Within DFT-PBEsol, orthorhombic Sc3ZrN4 (#65) is found to have a density of states within about 0.4 eV of the Fermi level of 0.157 states/eV per atom.
The point defect V_Y (q = 0) (site 1 of 2) in triclinic Y3Au7Ga4 (#2) (periodic cell with 28 atoms) was studied in r2SCAN+SOC, where its density of states within about 0.4 eV of the Fermi level equals 0.428 states/eV per atom.
Within DFT-r2SCAN, NbPd14Al (P4/mmm) is found to have a lattice constant a of 5.538 Å and a lattice constant c of 7.789 Å.
cubic Fe5Ge3 (#229) was studied in DFT-PBEsol, where its bulk modulus equals 230 GPa.